DFT results

- Ta3ZnN (Cmcm): LDA density of states within about 0.2 eV of the Fermi energy 0.397 states/eV per atom
- RuCo2Ni2Al5 (R3m): HSEsol net magnetization 0.23 μ_B/atom
- delta-AuSn: PBEsol+D3(BJ) calculated VBM–CBM gap 0.00 eV [lab value: band gap = 0 eV (B8_1, a metal, no gap)]
- Cs5CuAs2 (R-3m): MACE-MPA-0 (machine-learned potential) atomic volume 40.1 Å3/atom
- Ru4CoIr7 (C2): HSE06 (remark: doubtful: it includes the strain energy of another functional's geometry) heat of formation 0.07 eV/atom
- orthorhombic CsPbBr3, biaxially strained by -1.5% in the (010) plane, cell otherwise fixed: r2SCAN+rVV10 calculated VBM–CBM gap 3.19 eV
- Co2Ga3 (P-3m1), -1% axial strain in the [0001] direction: r2SCAN average transverse strain 0.223 %
- AlGa3P2As2 (R3m): r2SCAN calculated VBM–CBM gap 1.52 eV
- Cu2Ni3Sn2 (C2/m), (001) biaxial strain, ε = +0.75%: PET-OMat-S (machine-learned potential) atomic volume 16.2 Å3/atom
- MoFeGa (I4mm): r2SCAN (remark: doubtful) Debye temperature (elastic) 469.6 K
- LiMgSc8Ag2Zn4 (P2/m): r2SCAN atomic volume 19.7 Å3/atom
- NbIr2Co (Amm2): PBEsol heat of formation -0.48 eV/atom
- V2CoNi3 (P4/mmm): PBEsol transverse elastic wave velocity in the polycrystal 3.447 km s⁻¹, Debye temperature (elastic) 514.8 K
- AgAuIn2Te4 (I-4): PET-OMat-S+D3(BJ) (machine-learned potential) heat of formation -0.17 eV/atom
- InGaP2 (P3m1): MACE-MPA-0 (machine-learned potential) atomic volume 23.8 Å3/atom
- Hg2Cd3Te5 (R3m), (11-20) biaxial strain, ε = +2%: PBEsol atomic volume 35.1 Å3/atom